Q: What does ωB97X-D3(BJ) give for the reactant complex (RC) for the ligand-exchange reaction SnH(CH3)3 + AlH3 → SnH2(CH3)2 + AlH2(CH3) in the gas phase (singlet)?
A: The Al–C distance (bond formed in the reaction) is 3.63 Å and the Mayer bond order (MBO) of the Al–C bond created during the reaction is 0.00.

Q: What does ωB97X-D3(BJ) give for the gas-phase conversion of Al(CH3O)(CH3)Cl to Al(CH3O)2Cl via protonolysis by CH3OH with release of CH4?
A: The first reactant's reacting Al–C bond length is 1.93 Å, the Al-C Mayer BO (reacting bond, reactant 1) is 1.13, the Hirshfeld atomic charge on aluminum in reactant 1 is 0.61 e, the H–O interatomic distance for the bond undergoing reaction in the second reactant is 0.96 Å and the MBO(H–O) for the reacting bond in the second reactant is 0.98.

Q: What does ωB97X-D3(BJ) give for the TS for the homogeneous vapor-phase exchange of ligands that converts SiH2ClCH3 and AlH3 into SiH3Cl and AlH2(CH3) (singlet path)?
A: The r_Al–C (forming bond) is 2.12 Å and the forming-bond Al-C Mayer BO is 0.53.

Q: What does ωB97X-D3(BJ) give for the vapour-phase ligand metathesis AlH(C2H5)2 + AlH3 → 2 AlH2(C2H5)?
A: The first reactant's reacting Al–C bond length is 1.96 Å, the Al-C Mayer BO (reacting bond, reactant 1) is 1.03, the Hirshfeld atomic charge on aluminum in reactant 1 is 0.54 e, the Al–H interatomic distance for the bond undergoing reaction in the second reactant is 1.59 Å, the MBO(Al–H) for the reacting bond in the second reactant is 0.95 and the Hirshfeld charge of the aluminum atom in the second reactant is 0.49 e.